Calculations on PrPd2Sn4 in Pnma with Meep, on r2SCAN+rVV10 yield a wire-grid extinction ratio at 365 nm of 28.3 dB and a wire-grid transmittance at 365 nm of 68 %.